DFT results

At the DFT (LDA) level, scandium gallium nitride (ScGaN2) [Cm, No. 8] shows a calculated band gap of 1.90 eV.